rVV10 predicts that a neutral Te vacancy (2-fold site) in As2Te5 in C2/m (35-atom cell) has a density of states within about 0.4 eV of the Fermi level of 0.317 states/eV per atom. r2SCAN+D3(BJ) predicts that a neutral In vacancy (site 2 of 2) in CsYIn2Br6 in R3 (30-atom cell, from the pure elements) has a formation energy of 0.44 eV. TM predicts that a neutral Te vacancy (site 1 of 3) in trigonal ZrTaSeTe3 in P3m1 (24 atoms/cell) has a density of states within about 0.4 eV of the Fermi level of 0.379 states/eV per atom. PBEsol predicts that the hexagonal Ti2CSb (10-10) surface in P63/mmc (slab thickness = 8.3 Å) has a surface energy of 2.41 J/m². PBEsol gives a neutral S vacancy in rhombohedral Li3TaSSe3 in R3m (32 atoms per supercell, pure elements as reference) a formation energy of 4.08 eV. PET-OMAD-S+D3(BJ) (machine-learned potential) predicts that the rhombohedral ordered K2.5Li0.5Sb (11-20) surface in R-3m (slab thickness = 11.9 Å) has a surface energy of 0.44 J/m². PET-OMat-S+D3(BJ) (machine-learned potential) predicts that Ba4SnGeBi4 in Cm has a formation energy of -0.67 eV per atom. PBEsol gives Sc5TeSe5 in P-1 a density of states within about 0.4 eV of the Fermi level of 0.469 states/eV per atom. HSE06 gives the (010) surface of Co2PtNi3 in Amm2 (7.7 Å film) a calculated band gap of 0.00 eV. HSE12 gives a freestanding sheet of orthorhombic AuHS in Aem2 (2-layer slab) an electron affinity of 2.37 eV. MACE-MPA-0 (machine-learned potential) predicts that rhombohedral ordered Sn0.2Ge0.8Se0.4Te0.6 in R3m (remark: without LO-TO splitting) has a highest zone-center phonon of 176 cm⁻¹. r2SCAN+rVV10 predicts that a Pb dopant on an As site in orthorhombic strontium palladium tin arsenide (SrPd2SnAs) in Cmme (1 out of 6) has a substitution energy of 0.79 eV.